Computed values

We ran HSE on a (110)-cut slab of Rb3Bi (~10 Å thick) (remark: doubtful) and found that its electron affinity χ is 2.6 eV.

When the (100) surface of BeCdSn2As4 (I-4) (14.5 Å film) is calculated with HSE, the mean NN distance is 2.418 Å, the slab thickness between the outermost nuclei is 14.63 Å and the shortest interatomic distance d_min is 2.256 Å.

When the (101) WSi surface (P4/nmm, No. 129) (11.0 Å thin film) is calculated with HISS (remark: doubtful: it includes the strain energy of another functional's geometry), the surface energy is 3.0 J m-2.

When the neutral oxygen self-interstitial (O(i)) in CsRb2IrO4 (I-4m2, No. 119) (32-atom simulation cell) is calculated with vdW-DF-C09, the total magnetic moment per cell is 7.99 Bohr magnetons and the largest local spin magnetic moment μ_spin is 0.929 Bohr magnetons.

We ran HSE on a neutral niobium monovacancy (V(Nb)) (site 1 of 2) in Ta2Nb4C3N3 (P-3m1, No. 164) (48-atom supercell, referenced to the pure elements) (remark: doubtful: it includes the strain energy of another functional's geometry) and found that its defect formation energy is 3.1 eV.

We ran r²SCAN on a niobium dopant on a hafnium site (Nb(Hf)) in Hf2TiGeO8 (P2/m, No. 10) (on 1 of 4 sublattice sites) (remark: doubtful) and found that its substitution energy is 2.8 eV.

We ran r²SCAN on a fluorine dopant on a carbon site (F(C)) (site 2 of 2) in Ti4C3S (P6_3/mmc, No. 194) (with 5.56% fluorine) and found that its a is 3.144 Å, its lattice parameter c is 21.26 Å, its ⟨dNN⟩ (dopant site, 6-fold coordination) is 2.369 Å and its volume change per atom is 0.744 %.

When neutral antisite sulfur on the selenium sublattice (S(Se)) in a sheet of Hf3S3Se2Te (36-atom simulation cell) is calculated with GGA-PBEsol, the electron affinity χ is 5.0 eV.

We ran GGA-PBEsol on neutral antisite germanium on the phosphorus sublattice (Ge(P)) in NaGeP (P3m1, No. 156) (72-atom simulation cell) and found that its total magnetic moment per cell is 0.946 Bohr magnetons and its largest local spin magnetic moment μ_spin is 0.100 Bohr magnetons.

When a neutral bismuth monovacancy (V(Bi)) (site 2 of 2) in ZnBi2MnO6 (R3, No. 146) (30-atom simulation cell) is calculated with DD-PBE0, the theoretical largest spacing between adjacent energy levels near the Fermi level is 0.836 eV, the theoretical energy gap between occupied and unoccupied states is 0.836 eV, the total magnetic moment per cell is 6 Bohr magnetons and the largest local spin magnetic moment μ_spin is 2.797 Bohr magnetons.

When the (11-20) La3N2S surface (P-3m1, No. 164) (3.8 Å thin film) is calculated with GGA-PBEsol, the density of states N(E) averaged over approximately EF ± 0.2 eV is 0.646 states/eV per atom.

When an atomically thin sheet of manganese disulfide (MnS2) (P6_3mc, No. 186) (1 ML) is calculated with rev-vdW-DF2, the vacuum work function is 5.9 eV.